First-principles data

RbTaN2 (space group Pna21) by a fit to the RPA's screening (on r²SCAN's bands) => reciprocal screening length 1.24 Å⁻¹
Ta2WAu (space group Fm-3m) by DFT-r2SCAN => total magnetic moment per atom 0.00 μ_B/atom
MgB2C2 (space group P-31m) by DFT-PBEsol => total magnetic moment per atom 0.00 μ_B/atom
KSc3O5 (space group Pnma) by r²SCAN+rVV10 => mean atomic volume 13.6 Å3/atom